Simulation summary

chalcopyrite cadmium tin diphosphide (I-42d, #122), Re<sub>Cd</sub> defect, on 1 of 10 sublattice sites / LAK (remark: doubtful: it includes the strain energy of another functional's geometry) / substitution energy E<sub>sub</sub> 2.05 eV
FeTaB (10-10) surface (P-62m, #189), thickness t = 5.1 Å / DFT-PBEsol / net magnetization 0.23 μB/atom
rhombohedral Bi (R-3m), Ag substituting for Bi, 1 in 32 / DFT (LDA) / density of states within about 0.4 eV of the Fermi energy 0.312 states/eV per atom
NbWMoCo5 (Amm2), neutral Mo vacancy, 32-atom cell, from the pure elements / DFT-r2SCAN (remark: doubtful) / ΔE<sub>f</sub> 1.36 eV
TlVF<sub>2</sub> (11-20) surface (R-3m, #166), thickness t = 4.9 Å / DFT-PBEsol / net magnetization 0.72 μB/atom
ZrScPSe (11-20) surface (R3m, #160), thickness t = 9.2 Å / HISS / workfunction 3.37 eV
Na6MgSn2 (C2/m) / r2SCAN+SOC (remark: doubtful: it includes the strain energy of another functional's geometry) / formation energy from the elements -0.21 eV/atom
ScSbTe (Pnma) / DFT-PBEsol / volume 24.5 Å³/atom
AlMo<sub>2</sub>C (R3m, #160) / MACE-MPA-0 (machine-learned potential) / volume 13.3 Å³/atom
Mg4AgCu (I422), (100) surface, 6.5 Å film / DFT-PBEsol / workfunction 3.32 eV
ordered Mg<sub>0.2</sub>Hg<sub>0.6</sub>Zn<sub>0.2</sub>Te (R3m, #160) / WC (remark: doubtful: it includes the strain energy of another functional's geometry) / formation energy from the elements -0.29 eV/atom
AgIrMoW (001) surface (Pmma, #51), thickness t = 9.8 Å / DFT-r2SCAN / E<sub>surf</sub> 2.92 J/m^2
Hg<sub>2</sub>CdS<sub>3</sub> (010) surface (Imm2, #44), thickness t = 12.4 Å / HISS / ionisation energy 6.69 eV
Bi<sub>11</sub>Pd<sub>12</sub>AsSb<sub>4</sub> (P1, #1) / DFT-PBEsol / cell length a 8.055 Å / b lattice parameter 8.131 Å / unit-cell parameter c 11.97 Å
SrYPb6 (Fm-3m), neutral Sr-on-Pb antisite, 32-atom cell / HLE17 / density of states within about 0.4 eV of the Fermi energy 0.493 states/eV per atom
ordered Cd<sub>0.5</sub>Zn<sub>0.5</sub>S<sub>0.75</sub>Se<sub>0.25</sub> (P3m1, #156) / DFT-PBEsol / calculated band gap 1.13 eV
ZrSc<sub>2</sub>S<sub>3</sub> (P6<sub>3</sub>/mmc, #194), neutral Vac<sub>Zr</sub> defect, 36-atom supercell, referenced to the pure elements / r2SCAN+SOC (remark: doubtful: it includes the strain energy of another functional's geometry) / ΔE<sub>f</sub> 1.05 eV
In<sub>4</sub>HgP<sub>4</sub>S (11-20) surface (R3m, #160), thickness t = 6.2 Å / PET-MAD-S 1.6 (machine-learned potential) / E<sub>surf</sub> 0.68 J/m^2
PdRb<sub>2</sub>SSe (Imm2, #44), neutral Vac<sub>Pd</sub> defect, 35 atoms/cell / mTASK (remark: doubtful: the run may have ended in a false, metastable or unconverged electronic or spin state) / cell spin magnetic moment 2 μ_B
Mg3PtPd2Zn3 (P-62m) / HSE12 / density of states within about 0.4 eV of the Fermi energy 0.270 states/eV per atom
SnTi<sub>3</sub> (Pm-3m, #221), La<sub>Ti</sub> defect, on 1 of 24 sublattice sites / WC / density of states within about 0.4 eV of the Fermi energy 1.458 states/eV per atom
BiAg<sub>3</sub>Te<sub>4</sub> (Pmn2<sub>1</sub>, #31) / optB86b-vdW / density of states within about 0.4 eV of the Fermi energy 0.632 states/eV per atom
TiSbTe (100) surface (Immm, #71), thickness t = 11.1 Å / PET-MAD-S 1.6 (machine-learned potential) / E<sub>surf</sub> 0.97 J/m^2
GaIn<sub>2</sub>BP<sub>4</sub> (Pm, #6), As<sub>P</sub> defect (site 4 of 4), on 1 of 16 sublattice sites / evGW0@PBEsol / calculated widest band gap in the vicinity of the Fermi level 0.807 eV / calculated energy of the lowest unoccupied state relative to the highest occupied state 0.807 eV
InB<sub>2</sub>P<sub>2</sub>As (P3m1, #156) / DFT-PBEsol / density of states within about 0.4 eV of the Fermi energy 0.214 states/eV per atom
Ti2SbTe2 (R-3m), neutral Te interstitial, 35-atom cell, from the pure elements / rVV10 / ΔE<sub>f</sub> 1.77 eV
Zn<sub>3</sub>Ti (P6<sub>3</sub>/mmc, #194) / N12-SX / calculated band gap 0.00 eV
W<sub>3</sub>V<sub>2</sub>C<sub>2</sub>N<sub>3</sub> (P3m1, #156), Mo<sub>W</sub> defect (site 3 of 3), on 1 of 12 sublattice sites / PET-OMat-S (machine-learned potential) / substitution energy E<sub>sub</sub> -0.25 eV
Ni<sub>4</sub>Co<sub>2</sub>FeMn (P4mm, #99), Zn<sub>Ni</sub> defect (next to 4 Co, 4 Fe and 4 Ni), on 1 of 16 sublattice sites / DFT-PBEsol / density of states within about 0.4 eV of the Fermi energy 1.101 states/eV per atom / near-E<sub>F</sub> spin polarization -3.65 % / cell spin magnetic moment 41.25 μ_B / highest spin magnetic moment among all atomic sites 2.874 μ_B
KNaCuAs (P21/m), Zn substituting for Cu, 1 in 8 / BEEF-vdW / calculated widest band gap in the vicinity of the Fermi level 0.866 eV / calculated energy of the lowest unoccupied state relative to the highest occupied state 0.000 eV
Cr3Si-type PtTi<sub>3</sub>, Co<sub>Pt</sub> defect, on 1 of 8 sublattice sites / DFT-r2SCAN / substitution energy E<sub>sub</sub> 2.58 eV
Zn<sub>2</sub>ZrSc, (010)-oriented film, approximately 14 Å thick, {110} in cubic notation / optB88-vdW / workfunction 3.47 eV